Task: estimate the DFT-r2SCAN result for the intermetallic Fe4RhGa2 (01-15) surface (R-3m).
Answer: E_surf 2.03 J/m2

Task: estimate the DFT-PBEsol result for the (100) surface of CaPd2Ag (I4/mmm).
Answer: E_surf 1.09 J/m2

Q: What does DFT-r2SCAN give for the Pb16PdZr12Ti3O48 (110) surface (P1) (remark: perhaps lowered by a distortion)?
A: The E_surf is 1.05 J/m2.

Task: estimate the DFT-r2SCAN result for the intermetallic CeRuRh (001) surface (Imma).
Answer: E_surf 1.40 J/m2

Task: estimate the DFT-r2SCAN result for the intermetallic Mg3Al2 (221) surface (P4132).
Answer: E_surf 0.81 J/m2

Task: estimate the DFT-r2SCAN result for the intermetallic MoIr2 (310) surface (Cmcm).
Answer: E_surf 3.08 J/m2

Task: estimate the DFT-r2SCAN result for the Ag18ZnN6Se5O18 (100) surface (P1).
Answer: E_surf 0.45 J/m2

Task: estimate the DFT-r2SCAN result for a (101)-oriented surface of magnesium indium nitride Mg4In2N (I41/amd).
Answer: E_surf 0.87 J/m2

Task: estimate the DFT-r2SCAN result for the intermetallic LiMg2Ag2 (130) surface (Cmcm).
Answer: E_surf 0.90 J/m2

Q: What does DFT-r2SCAN give for the Be2SeS (112) surface (P-4m2)?
A: The E_surf is 0.60 J/m2.

Task: estimate the DFT-r2SCAN result for a (001)-oriented surface of magnesium niobium boride MgNb5B2 (I4/mcm).
Answer: E_surf 1.57 J/m2

Q: What does DFT-PBEsol give for the (310) surface of Mo3Ir (Pm-3n)?
A: The E_surf is 3.21 J/m2.

Q: What does r²SCAN+rVV10 give for a (023)-oriented surface of silver lead selenide Ag2PbSe3 (Cc)?
A: The E_surf is 0.39 J/m2.

Q: What does DFT-r2SCAN give for a (211)-oriented surface of lithium aluminum sulfide LiAlS2 (I-42d)?
A: The E_surf is 0.80 J/m2.

Task: estimate the r²SCAN+rVV10 result for the intermetallic Na2CdSn (0001) surface (P63/mmc).
Answer: E_surf 0.31 J/m2

Task: estimate the r²SCAN+rVV10 result for a (130)-oriented surface of zirconium tantalum silicide Zr5TaSi4 (P4/m).
Answer: E_surf 2.55 J/m2